Simulation summary

Formula & Space group & Method & Remark & Result \\
\hline
Nb$_{4}$FeSi & P4/mcc & DFT (r2SCAN) & - & log-log slope of magnetic moment versus volume 2.56; bulk modulus (K) 187 GPa \\
MgCo$_{2}$Al & P4/mmm & DFT (r2SCAN) & With all its spins parallel, the crystal lies 22 meV per spin above this order in r2SCAN, which is far less than in the model. So its spins don't follow the model, and none of these values can be relied on & average spin moment per Co atom including induced moments 1.02 Bohr magnetons \\
LaMgIn$_{6}$ & P4/mmm & DFT (r2SCAN) & - & La 5d orbital occupancy per atom 2.4; normalized first moment of the occupied La 5d projected density of states about E$_{F}$ -2.03 eV; La 4f orbital occupancy per atom 0.1; normalized first moment of the occupied La 4f projected density of states about E$_{F}$ -1.22 eV; In 5s orbital occupancy per atom 1.2; normalized first moment of the occupied In 5s projected density of states about E$_{F}$ -4.99 eV \\
Rh$_{3}$IrIn$_{4}$ & P4/mmm & DFT (r2SCAN) & - & bulk modulus B 179 GPa \\
AuSnF & C2 & DFT (r2SCAN) & - & real part of the dielectric constant at a wavelength of 633 nm 0.13; optical dielectric constant (imaginary part, 633 nm) 17 \\
AgNiCl$_{4}$ & P2/m & r²SCAN+U+rVV10 & - & CB effective mass m$_{n}$* within the layers 1.3 m_0; electron effective mass m$_{n}$* (density of states) 4.5 m_0; effective density of states in the conduction band at room temperature 2.4e+20 cm⁻³; energy of the next same-spin conduction band above the lowest conduction band 2.67 eV; valence-band hole effective mass 1.6 m_0; hole effective mass parallel to the layers 1.1 m_0 \\
Cu$_{2}$CdGeTe$_{2}$S$_{2}$ & Fmm2 & DFT (r2SCAN) & - & B/G 2.49; P-wave velocity V$_{P}$ 4.12 km s⁻¹; shear sound velocity 2.11 km s⁻¹; mean sound speed 2.36 km s⁻¹; Debye temperature θ$_{D}$ 244 K; minimum lattice thermal conductivity 0.56 W/(m·K) \\
Y10B2Br15 & P-1 & r²SCAN+rVV10 & - & V$_{zz}$ at the B nucleus 0.08 ×10²¹ V/m²; EFG asymmetry parameter η at the B site 0.55; B quadrupolar coupling magnitude 0.081 MHz; highest pure quadrupole resonance frequency of boron 0.042 MHz \\
C$_{18}$H$_{28}$FeN$_{14}$O$_{2}$Se$_{2}$ & P$\bar{1}$ & r²SCAN+rVV10 & - & elastic constant C$_{44}$ 8.7 GPa; elastic constant C$_{55}$ 10.8 GPa; elastic constant C$_{66}$ 8.2 GPa; elastic constant C$_{14}$ -3.9 GPa; elastic constant C$_{15}$ -1.3 GPa; elastic constant C$_{16}$ -2.9 GPa \\
CuMg$_{6}$ZnO$_{8}$ & P4/mmm & r²SCAN+U & - & largest sphere-integrated spin magnetisation 0.70 Bohr magnetons \\
CaCo$_{2}$F$_{6}$ & P$\bar{3}$1m & r²SCAN+U shifted to the HSE06 gap & - & direct optical absorption onset E$_{onset}$ at 1 μm⁻¹ 5.15 eV; theoretical excess of the optical onset over the energy gap 0.08 eV; direct optical absorption onset E$_{onset}$ at 10 μm⁻¹ 7.90 eV; α at 589 nm (direct transitions only) 0.00 per μm; ideal PCE at 0.5 μm absorber thickness (direct transitions only) 0.0 % \\
GdRhIn & P$\bar{6}$2m & DFT (r2SCAN) & - & real part of the dielectric constant at a wavelength of 633 nm 2.0; optical dielectric constant (imaginary part, 633 nm) 18 \\
LaBiAl$_{2}$O$_{6}$ & Imm2 & DFT (r2SCAN) & - & elastic constant C$_{11}$ 353 GPa; elastic constant C$_{12}$ 114 GPa; elastic constant C$_{13}$ 43.8 GPa; elastic constant C$_{22}$ 307 GPa; elastic constant C$_{23}$ 116 GPa; elastic constant C$_{33}$ 297 GPa \\
Mg$_{2}$ScNbO$_{6}$ & R3 & DFT (r2SCAN) & - & distance to the convex hull 21 meV atom⁻¹; crystal binding energy relative to isolated atoms 6.29 eV atom⁻¹; D$_{calc}$ 4.28 g cm⁻³ \\
AgPdSbTe3 & Pnma & r²SCAN+rVV10 & - & D(E$_{F}$) with spin-orbit interaction 0.17 per eV per atom \\
Sc$_{4}$CoPd$_{3}$ & P4/mmm & DFT (r2SCAN) & metallic, and in good metals electrons carry most of the heat & B/G 2.55; P-wave velocity V$_{P}$ 5.12 km s⁻¹; shear sound velocity 2.60 km s⁻¹; mean sound speed 2.91 km s⁻¹; Debye temperature θ$_{D}$ 335 K; minimum lattice thermal conductivity 0.86 W/(m·K) \\